Simulation summary

[PET-OMat-S (machine-learned potential)] trigonal SnGe2SeTe2 [P3m1] (remark: doubtful: it includes the strain energy of another functional's geometry): heat of formation = -0.20 eV/atom
[DFT-LDA] tetragonal Mo2ZrN [P4/nmm], in the unit cell of ZrNb2N: N(E) within ~0.2 eV of E_F = 0.627 states/eV per atom
[QSGW] orthorhombic Au2NaKSe2 [Amm2]: computed lowest direct bandgap = 3.819 eV
[PET-OMAD-S (machine-learned potential)] tetragonal TiSiC2 [P-4m2] (remark: without LO-TO splitting): top zone-centre optical mode = 747 cm^-1
[SCAN+rVV10] tetragonal Ru2VSi [P4/mmm]: heat of formation = -0.64 eV/atom
[GGA-PBEsol] CaCo2Si2 [I4/mmm], +3% uniaxial strain along [110], other dimensions held: computed E_gap = 0.00 eV
[GGA-PBEsol] monoclinic SnZnCu2SeSTe2 [Cm]: computed E_gap = 0.00 eV
[MACE-MPA-0 (machine-learned potential)] rhombohedral CuPd3Ca2 [R-3m]: C44 = 29.16 GPa, polycrystalline Poisson's ratio ν (Hill average) = 0.298, aggregate compressional wave velocity V_P = 4.312 km s⁻¹, transverse wave speed c_T in a polycrystalline solid = 2.314 km s⁻¹, Θ_D (elastic) = 289.2 K